Computed values

barium yttrium gold selenide BaYAuSe3 [Pnma, No. 62] | r2SCAN+rVV10 | VBM-referenced center of mass of the occupied Se 4p partial DOS: -2.62 eV
Cr(OH)F [P212121] | HSE | theoretical E_gap: 3.7 eV
Zr5Mn4Fe intermetallic [P4/mmm, No. 123] | r²SCAN | atomic volume: 19 Å3/atom
tantalum gallium carbide Ta4Ga2C [Pbam, No. 55] | r²SCAN | volume-specific absorption cross-section σ_abs/V of a small sphere in H₂O (400–700 nm): 12 μm²/μm³ | volume-specific absorption cross-section σ_abs/V of a small sphere in H₂O (700–1350 nm): 5.1 μm²/μm³
cesium manganese zirconium oxide Cs2MnZr3O8 [R3m, No. 160] | r2SCAN+U | EFG tensor eigenvalue Vzz for Mn: 5.96 ×10²¹ V/m² | Mn-site field-gradient asymmetry parameter: 0.00 | abs(CQ) for Mn: 47.6 MHz | maximum manganese nuclear quadrupole resonance (NQR) frequency: 14.3 MHz | EFG tensor eigenvalue Vzz for Zr: 12.0 ×10²¹ V/m² | Zr-site field-gradient asymmetry parameter: 0.02
C13H9NOS [P21, No. 4] | r2SCAN+rVV10 | number of electrons in occupied 2p states per C atom: 2.7 | VBM-referenced center of mass of the occupied C 2p partial DOS: -4.98 eV | number of electrons in occupied 1s states per H atom: 0.7 | VBM-referenced center of mass of the occupied H 1s partial DOS: -5.59 eV | number of electrons in occupied 2p states per O atom: 4.6 | VBM-referenced center of mass of the occupied O 2p partial DOS: -3.01 eV
ZrRhAl intermetallic [Pnma, No. 62] | r²SCAN | R at λ = 450 nm: 51 % | R at λ = 550 nm: 53 % | R at λ = 633 nm: 55 % | R at λ = 650 nm: 55 %
K2CaMgH6 [Fm-3m] | r2SCAN shifted to the HSE06 gap | static refractive index n(0): 1.71 | electronic part of the relative permittivity (εel): 2.94 | refractive index n (λ = 589 nm): 1.76 | Abbe number (νd): 24 | photon energy hν at the 1 per micron onset of direct absorption: 4.68 eV | theoretical energy difference ΔE (absorption onset minus band gap): 0.32 eV
Ca4RhPd3 intermetallic [P4/mmm, No. 123] | r²SCAN | Ca 3d partial density of states at the Fermi level per eV per Ca atom: 0.26 | Rh 4d partial density of states at the Fermi level per eV per Rh atom: 0.37 | Pd 4d partial density of states at the Fermi level per eV per Pd atom: 0.16
MgHfB4 [P6/mmm] | r²SCAN | Drude plasma frequency: 4.93 eV | square root of the mean-square Fermi velocity: 9.12 ×10⁵ m/s | product of resistivity and mean free path: 18.7 ×10⁻¹⁶ Ω m² | ωp,min: 4.65 eV | max. plasma freq.: 5.46 eV | ρλ along the most favorable axis: 15.2 ×10⁻¹⁶ Ω m²
MnPd4Pt intermetallic [Cmmm, No. 65] | r²SCAN | magnetic moment at the Mn site: 4.14 μB | magnetic moment at the Pt site: 0.36 μB
sodium nickel fluoride Na4NiF6 [R-3c, No. 167] | r2SCAN+U | number of electrons in occupied 3d states per Ni atom: 8.2 | VBM-referenced center of mass of the occupied Ni 3d partial DOS: -1.57 eV | number of electrons in occupied 2p states per F atom: 5.8 | VBM-referenced center of mass of the occupied F 2p partial DOS: -2.54 eV